At the DFT-LDA level, a freestanding sheet of sodium tetrachlorobismuthate (+1% equibiaxial in-plane strain) shows a theoretical E_g^dir of 2.861 eV.
According to DFT (PBEsol), monoclinic HgS3Se2Zn4 (space group #8) (+1% (0001) biaxial strain) has a lattice parameter a of 6.850 angstrom, a unit-cell parameter b of 3.954 angstrom, a cell parameter along the c axis of 16.32 angstrom, a D_calc of 5.435 g/cm³, an average nearest-neighbor distance of 2.379 angstrom and a d_min(Zn–first shell) of 2.316 angstrom.
According to EAM (force field), tetragonal Ag2Cu4NiPt (space group #123) (+1.2% (001) biaxial strain) has a volume of 13.7 Å³ per atom.
According to PET-OMat-S (machine-learned potential), tetragonal MgNd (space group #123) (-2% (001) biaxial strain) has a strain energy per atom of 2.606 meV/atom and an average of the two in-plane principal stresses (tension taken as positive) of -0.734 GPa.